Computed values

Crystal, Case, Theory, Remark, Result
a shorted capacitor of polar (Pca21) HfO2 (111) between Ru(0001) electrodes, "6 cation planes thick, hcp Ru strained to fit the film, abrupt single-domain model, polarization counted from cubic fluorite, with 1/2 F added for each outermost cation at its top interface, polarized toward the top interface, at the interface that the polarization points toward", r2SCAN+rVV10, not checked against measurements, height of the first electrode layer above the film's outermost cations 3.22 Å; buckling of the first electrode layer 0.19 Å; Bader charge per unit area of the electrode half nearer the interface 1.56 e/nm²; ⟨q_Bader⟩ of the film's outermost F atoms -0.75 e; ⟨q_Bader⟩ of the film's outermost O atoms -1.28 e; maximum height of the film's F atoms above its outermost cation plane 1.29 Å
wurtzite AlN(0001) film sandwiched between two Cr(001) electrodes under short-circuit boundary conditions, "8 cation planes thick, bcc Cr strained to fit the film, abrupt single-domain model, at the interface that the polarization points away from", r2SCAN+rVV10, not checked against measurements, height of the first electrode layer above the film's outermost cations 2.45 Å; buckling of the first electrode layer 0.28 Å; Bader charge per unit area of the electrode half nearer the interface 4.55 e/nm²; ⟨q_Bader⟩ of the film's outermost N atoms -2.20 e; maximum height of the film's N atoms above its outermost cation plane 0.63 Å
t-PbZr0.5Ti0.5O3(001) (space group P4mm) between TiC(001) electrodes in short circuit, "16 cation planes thick, ending in (Zr,Ti)O2 below and PbO above, ordered alloy, rock-salt TiC strained to fit the film, abrupt single-domain model, polarized toward the top interface, at the interface that the polarization points toward", r2SCAN+rVV10, not checked against measurements; the electrode is strained by up to 7.7%, height of the first electrode layer above the film's outermost cations 2.46 Å; buckling of the first electrode layer 0.86 Å; Bader charge per unit area of the electrode half nearer the interface 0.41 e/nm²; ⟨q_Bader⟩ of the film's outermost O atoms -1.24 e; maximum height of the film's O atoms above its outermost cation plane -0.16 Å
a shorted capacitor of wurtzite Al0.67Sc0.33N (0001) between Mo(110) electrodes, "8 cation planes thick, ordered alloy with zigzag chains of the rarer cation, bcc Mo strained to fit the film, abrupt single-domain model, with 1 N removed and 1 O added for each outermost cation at its top interface, polarized toward the top interface, at the interface that the polarization points away from", r2SCAN+rVV10, not checked against measurements, height of the first electrode layer above the film's outermost cations 2.55 Å; buckling of the first electrode layer 0.29 Å; Bader charge per unit area of the electrode half nearer the interface 3.20 e/nm²; ⟨q_Bader⟩ of the film's outermost N atoms -2.02 e; maximum height of the film's N atoms above its outermost cation plane 0.86 Å
a shorted capacitor of wurtzite Zn0.67Mg0.33O (0001) between Al-ended CoAl(001) electrodes, "8 cation planes thick, ordered alloy with zigzag chains of the rarer cation, CsCl-type CoAl strained to fit the film, single domain, at the interface that the polarization points away from", r2SCAN+rVV10, not checked against measurements; an interface reacted, height of the first electrode layer above the film's outermost cations 2.41 Å; buckling of the first electrode layer 0.03 Å; Bader charge per unit area of the electrode half nearer the interface 6.80 e/nm²; ⟨q_Bader⟩ of the film's outermost O atoms -1.54 e; maximum height of the film's O atoms above its outermost cation plane 0.63 Å
"MFM capacitor of wurtzite-structure Al0.67Sc0.33N (0001) on Mo(110) and under W(110), with the electrodes shorted", "8 cation planes thick, ordered alloy with zigzag chains of the rarer cation, bcc Mo and bcc W strained to fit the film, abrupt single-domain model, polarized toward the top interface, at the interface that the polarization points away from", r2SCAN+rVV10, not checked against measurements, height of the first electrode layer above the film's outermost cations 2.55 Å; buckling of the first electrode layer 0.29 Å; Bader charge per unit area of the electrode half nearer the interface 3.31 e/nm²; ⟨q_Bader⟩ of the film's outermost N atoms -2.01 e; maximum height of the film's N atoms above its outermost cation plane 0.86 Å
shorted capacitor of polar (Pca21) Hf0.5Zr0.5O2 (001) on Ti-ended TiN(111) and under Ta(110), "8 cation planes thick, ordered alloy, rock-salt TiN and bcc Ta strained to fit the film, abrupt single-domain model, polarization counted from cubic fluorite, polarized toward the top interface, at the interface that the polarization points away from", r2SCAN+rVV10, not checked against measurements, height of the first electrode layer above the film's outermost cations 2.80 Å; buckling of the first electrode layer 0.15 Å; Bader charge per unit area of the electrode half nearer the interface 6.23 e/nm²; ⟨q_Bader⟩ of the film's outermost O atoms -1.40 e; maximum height of the film's O atoms above its outermost cation plane 1.69 Å
a shorted capacitor of wurtzite ZnO (0001) between Ti-ended TiC(111) electrodes, "8 cation planes thick, rock-salt TiC strained to fit the film, single domain, at the interface that the polarization points toward", r2SCAN+rVV10, not checked against measurements; the electrode is strained by up to 5.7%; an interface reacted; the film reconstructed here, height of the first electrode layer above the film's outermost cations 3.01 Å; buckling of the first electrode layer 0.00 Å; Bader charge per unit area of the electrode half nearer the interface 10.48 e/nm²; ⟨q_Bader⟩ of the film's outermost O atoms -1.31 e; maximum height of the film's O atoms above its outermost cation plane 1.94 Å